DFT results

| compound | space group | system | functional | remark | E_f [eV atom⁻¹] | expt. |
|---|---|---|---|---|---|---|
| Cs2Na2MgCd3Sb4 | No. 8 | - | DFT-PBEsol | - | -0.39 | - |
| ZrInAl2 | No. 119 | - | DFT-PBEsol | - | -0.39 | - |
| Sb2STe2 | No. 166 | ultrathin sheet, 1 ML | TM | doubtful: it includes the strain energy of another functional's geometry | -0.18 | - |
| Rb2CuAuBr6 | I4/mmm | - | DFT (LDA) | doubtful: it includes the strain energy of another functional's geometry | -1.10 | - |
| LaPtSi2 | No. 63 | - | BEEF-vdW | doubtful: it includes the strain energy of another functional's geometry | -0.97 | - |
| Mo2Se3Te | No. 6 | ultrathin sheet, 1 ML | DFT (LDA) | doubtful: it includes the strain energy of another functional's geometry | -0.49 | - |
| FrNa2Cu3P2 | R-3m | - | DFT-PBEsol | - | -0.28 | - |
| InGeTe3 | No. 162 | ultrathin sheet, 1 ML | PBEsol+D3(BJ) | doubtful: it includes the strain energy of another functional's geometry | 0.04 | - |
| Ta2Te3 | No. 11 | - | r²SCAN+D3(BJ)+SOC | doubtful: it includes the strain energy of another functional's geometry | -0.35 | - |
| Ta2SnO6 | No. 12 | - | DFT (LDA) | doubtful: it includes the strain energy of another functional's geometry | -2.78 | - |
| Ti2In5 | No. 127 | - | DFT-PBEsol | - | -0.20 | - |
| YAP (yttrium orthoaluminate) | - | - | BEEF-vdW | doubtful: it includes the strain energy of another functional's geometry | -3.40 | formation enthalpy -1813.4 kJ/mol (perovskite, 298 K) |
| BaSiF6 | R-3m | - | DFT-PBEsol | - | -3.58 | formation enthalpy -2952 kJ/mol, or -3.824 eV/atom |
| Na2TlPO4 | I-42m | - | DFT-r2SCAN | - | -2.16 | - |
| BaCuCrAs2 | No. 119 | - | DFT-PBEsol | - | -0.53 | - |
| Y3Ni2CuAl3 | No. 189 | - | DFT-PBEsol | - | -0.55 | - |
| Au2Cu3 | No. 71 | - | SG4 | doubtful: it includes the strain energy of another functional's geometry | -0.01 | - |
| Mo5Cr4 | No. 139 | - | DFT-HSE06 | - | 0.57 | - |
| In2GaP2Sb | No. 44 | - | r²SCAN+D3(BJ) | - | -0.32 | - |
| BaMg6Ag3Au | No. 187 | - | DFT-PBEsol | - | -0.30 | - |
| CdSn2I6 | C2/m | - | DFT (LDA) | doubtful: it includes the strain energy of another functional's geometry | -0.85 | - |
| In2GaAlTe4 | No. 5 | - | DFT-HSE06 | doubtful: it includes the strain energy of another functional's geometry | -0.36 | - |
| Co4AgAl5 | No. 123 | - | DFT (LDA) | doubtful: it includes the strain energy of another functional's geometry | -0.52 | - |
| Hf2Ni4ZnAl | No. 164 | - | DFT (LDA) | doubtful: it includes the strain energy of another functional's geometry | -0.59 | - |
| C14 Laves phase LuRe2 | - | - | DFT-HSE06 | doubtful: it includes the strain energy of another functional's geometry | -0.31 | - |
| LaYPd2In4 | Amm2 | - | MACE-MPA-0 (machine-learned potential) | - | -0.67 | - |
| KPbIrH6 | No. 156 | - | optB86b-vdW | doubtful: it includes the strain energy of another functional's geometry | -0.14 | - |
| CaInN | No. 129 | - | DFT-PBEsol | - | -0.61 | - |
| AlInGa2O6 | No. 144 | - | DFT-r2SCAN | - | -2.20 | - |
| HfGaAl | No. 129 | - | optB88-vdW | doubtful: it includes the strain energy of another functional's geometry | -0.37 | - |
| In3Ga5Se4S4 | No. 6 | ultrathin sheet, 1 ML | PET-OMat-S+D3(BJ) (machine-learned potential) | - | -0.53 | - |
| Sb6STe8 | No. 8 | ultrathin sheet, 1 ML | r²SCAN+D3(BJ) | - | -0.08 | - |